Computed values

m-HfO2, Sn_Hf, charge -1, spin 1/2, about C1 symmetry, nucleus: O with 2 Hf at 2.02 to 2.10 Å and 1 Sn at 2.09 Å, 2.09 Å from the atom with the most spin | HSE06 (remark: this charge is never the stable one) | ¹⁷O principal hyperfine coupling constant (smallest in magnitude): -66.9 MHz | ¹⁷O HFC principal value Aii (second largest in magnitude): -67.5 MHz | principal component of A(¹⁷O) with the largest absolute value: -97.5 MHz | core-polarization contribution to the ¹⁷O isotropic hyperfine coupling constant: 7.17 MHz
ZnO, Ru_Zn, charge +3, spin 1/2, about Cs symmetry, nucleus: O with 3 Zn at 1.96 to 1.99 Å and 1 Ru at 2.08 Å, 2.08 Å from the atom with the most spin | HSE06 | ¹⁷O principal hyperfine coupling constant (smallest in magnitude): -0.07 MHz | ¹⁷O HFC principal value Aii (second largest in magnitude): 4.21 MHz | principal component of A(¹⁷O) with the largest absolute value: 6.17 MHz | core-polarization contribution to the ¹⁷O isotropic hyperfine coupling constant: -0.42 MHz
alpha-Al2O3 [R-3c], La on Al's site, charge +2, spin 1, about C1 symmetry, nucleus: O with 3 Al at 1.87 to 1.95 Å, 1 O at 2.10 Å and 1 La at 2.23 Å, 2.1 Å from the atom with the most spin | HSE06 | ¹⁷O principal hyperfine coupling constant (smallest in magnitude): -5.81 MHz | ¹⁷O HFC principal value Aii (second largest in magnitude): -6.05 MHz | principal component of A(¹⁷O) with the largest absolute value: -99.6 MHz | core-polarization contribution to the ¹⁷O isotropic hyperfine coupling constant: 26.2 MHz
rutile (TiO2), Cu_Ti, charge 0, spin 3/2, about C1 symmetry, nucleus: O with 2 Ti at 1.88 to 1.93 Å and 1 Cu at 1.99 Å, 1.99 Å from the atom with the most spin, mean of 3 alike | HSE06 (remark: a lower, rearranged state exists) | ¹⁷O principal hyperfine coupling constant (smallest in magnitude): -9.11 MHz | ¹⁷O HFC principal value Aii (second largest in magnitude): -9.73 MHz | principal component of A(¹⁷O) with the largest absolute value: -34.3 MHz | core-polarization contribution to the ¹⁷O isotropic hyperfine coupling constant: 6.96 MHz
monoclinic ZrO2, C_i, charge -1, spin 1/2, about C1 symmetry, nucleus: O with 1 C at 1.40 Å and 3 Zr at 2.12 to 2.34 Å, 1.4 Å from the atom with the most spin | HSE06 (remark: this charge is never the stable one) | ¹⁷O principal hyperfine coupling constant (smallest in magnitude): 8.22 MHz | ¹⁷O HFC principal value Aii (second largest in magnitude): 9.30 MHz | principal component of A(¹⁷O) with the largest absolute value: -64.7 MHz | core-polarization contribution to the ¹⁷O isotropic hyperfine coupling constant: 20.2 MHz
alpha-quartz SiO2, N_O–Sn_Si center, charge 0, spin 1/2, about C1 symmetry, nucleus: O with 2 Si at 1.61 to 1.62 Å, 2.65 Å from the atom with the most spin | HSE06 | ¹⁷O principal hyperfine coupling constant (smallest in magnitude): 3.36 MHz | ¹⁷O HFC principal value Aii (second largest in magnitude): 3.44 MHz | principal component of A(¹⁷O) with the largest absolute value: -19.0 MHz | core-polarization contribution to the ¹⁷O isotropic hyperfine coupling constant: 5.94 MHz
sinoite (Si2N2O), B_Si–H_i center, charge +1, spin 1/2, about C1 symmetry, nucleus: O with 2 Si at 1.61 to 1.64 Å, 2.77 Å from the atom with the most spin | HSE06 | ¹⁷O principal hyperfine coupling constant (smallest in magnitude): 1.22 MHz | ¹⁷O HFC principal value Aii (second largest in magnitude): 1.31 MHz | principal component of A(¹⁷O) with the largest absolute value: -11.8 MHz | core-polarization contribution to the ¹⁷O isotropic hyperfine coupling constant: 3.39 MHz
InGaZnO4 [No. 10], Cr_Ga, Ga and Zn ordered in rows, charge +1, spin 1, about Cs symmetry, nucleus: O with 1 Cr at 1.75 Å and 2 Zn at 2.04 Å, 1.75 Å from the atom with the most spin | HSE06 | ¹⁷O principal hyperfine coupling constant (smallest in magnitude): 7.53 MHz | ¹⁷O HFC principal value Aii (second largest in magnitude): 10.9 MHz | principal component of A(¹⁷O) with the largest absolute value: -12.1 MHz | core-polarization contribution to the ¹⁷O isotropic hyperfine coupling constant: -1.31 MHz
bixbyite In2O3, F_O–F_i center, charge +1, spin 1/2, about C1 symmetry, nucleus: O with 4 In at 2.21 to 2.26 Å and 1 O at 2.46 Å, 2.46 Å from the atom with the most spin | HSE06 | ¹⁷O principal hyperfine coupling constant (smallest in magnitude): 30.2 MHz | ¹⁷O HFC principal value Aii (second largest in magnitude): 30.7 MHz | principal component of A(¹⁷O) with the largest absolute value: -152 MHz | core-polarization contribution to the ¹⁷O isotropic hyperfine coupling constant: 53.7 MHz
β-Ga2O3 [C2/m], Cu on Ga's site, charge 0, spin 1, on the Ga site with 6 O at a mean 2.00 Å, about Cs symmetry, nucleus: O with 3 Ga at 1.87 to 2.08 Å and 1 Cu at 1.98 Å, 1.98 Å from the atom with the most spin | HSE06 | ¹⁷O principal hyperfine coupling constant (smallest in magnitude): -13.2 MHz | ¹⁷O HFC principal value Aii (second largest in magnitude): -13.2 MHz | principal component of A(¹⁷O) with the largest absolute value: -52.5 MHz | core-polarization contribution to the ¹⁷O isotropic hyperfine coupling constant: 10.5 MHz
HfSiO4 [No. 141], V_O–H_i center, charge -2, spin 1/2, about C1 symmetry, nucleus: O with 1 Si at 1.62 Å and 2 Hf at 2.17 to 2.19 Å, 3.7 Å from the atom with the most spin | HSE06 | ¹⁷O principal hyperfine coupling constant (smallest in magnitude): -8.64 MHz | ¹⁷O HFC principal value Aii (second largest in magnitude): -8.86 MHz | principal component of A(¹⁷O) with the largest absolute value: -16.3 MHz | core-polarization contribution to the ¹⁷O isotropic hyperfine coupling constant: 1.53 MHz
HfZrO4 [No. 7], V_O–V_O center, polar orthorhombic phase, Hf and Zr in alternate (001) planes, charge -1, spin 1/2, on the O site with 2 Hf and 2 Zr at a mean 2.19 Å and the O site with 2 Hf and 2 Zr at a mean 2.19 Å, about C1 symmetry, nucleus: O with 2 Hf at 2.04 to 2.13 Å and 1 Zr at 2.16 Å, 3.22 Å from the atom with the most spin | HSE06 (remark: this charge is never the stable one) | ¹⁷O principal hyperfine coupling constant (smallest in magnitude): -6.06 MHz | ¹⁷O HFC principal value Aii (second largest in magnitude): -6.28 MHz | principal component of A(¹⁷O) with the largest absolute value: -11.7 MHz | core-polarization contribution to the ¹⁷O isotropic hyperfine coupling constant: 1.21 MHz
rutile GeO2, N_O, charge +2, spin 1/2, about C1 symmetry, nucleus: O with 3 Ge at 1.86 to 1.90 Å, 2.49 Å from the atom with the most spin | HSE06 (remark: this charge is never the stable one) | ¹⁷O principal hyperfine coupling constant (smallest in magnitude): 0.50 MHz | ¹⁷O HFC principal value Aii (second largest in magnitude): 0.94 MHz | principal component of A(¹⁷O) with the largest absolute value: -6.69 MHz | core-polarization contribution to the ¹⁷O isotropic hyperfine coupling constant: 1.42 MHz
hexagonal La2O3 [No. 164], H_i–H_i center, charge -1, spin 1/2, about C2 symmetry, nucleus: O with 4 La at 2.36 to 2.45 Å and 1 H at 2.46 Å, 2.46 Å from the atom with the most spin, mean of 2 alike | HSE06 (remark: this charge is never the stable one) | ¹⁷O principal hyperfine coupling constant (smallest in magnitude): -2.47 MHz | ¹⁷O HFC principal value Aii (second largest in magnitude): -2.56 MHz | principal component of A(¹⁷O) with the largest absolute value: -31.4 MHz | core-polarization contribution to the ¹⁷O isotropic hyperfine coupling constant: 8.20 MHz